Calculated properties

* Ca11GaP9 (calcium gallium phosphide) (Iba2): DFT (r2SCAN) formation energy from the elements -1.31 eV per atom
* GaPaF6 (gallium protactinium fluoride) (Fm-3m): r²SCAN + spin-orbit coupling r2SCAN gap with SOC 2.50 eV
* Y2Sc4Sn3O2 (yttrium scandium tin oxide) (I4/mmm): DFT (r2SCAN) bulk modulus B 88 GPa
* Y-Mg-Pd compound YMg2Pd2 (I4/mmm): DFT (r2SCAN) formation energy from the elements -0.63 eV per atom
* eta-Zr4Ru2N: DFT (r2SCAN) DOS(EF) 0.36 per eV per atom
* Hf-Pd-Bi compound Hf3Pd4Bi4 (I-42m): r²SCAN + spin-orbit coupling magnitude of the valence-band spin splitting 30 meV, valence-band spin-splitting strength αv 0.54 eV Å, energy separation of the spin-split conduction bands 11 meV, CB spin-splitting coefficient α 0.54 eV Å
* Mg-Ir-Al compound Mg3Ir4Al (P4/mmm): DFT (r2SCAN) closest Ir–Al contact distance 2.59 Å, closest Mg–Ir contact distance 2.66 Å
* Rb3AuPo (P6_3/m): r²SCAN+rVV10 optical reflectivity R at 450 nm 16 %, optical reflectivity R at 550 nm 13 %, optical reflectivity R at 633 nm 12 %, optical reflectivity R at 650 nm 20 %